DFT results

Task: estimate the PBEsol ΔSCF on r²SCAN+rVV10 geometries result for a surface Hf atom (bonded to 5 O and N, and to Cl of the adsorbate; 1.2 Å below the adsorbate-free surface's top heavy atom) beside reacted SiMe3Cl (split into C3H9Si (on N) and Cl (on Hf)) on aminated monoclinic HfO2(001), with 3.8 bridging NH2 and 3.8 bridging OH per nm² (coverage 0.95 per nm²) (remark: its lab check passed, but had no case like this; the surface is metastable, as it has a lower form; other products may be lower; less sure for a transition metal in a compound).
Answer: core-level Hf 4f7/2 binding-energy shift (relative to the substrate's own line) -0.22 eV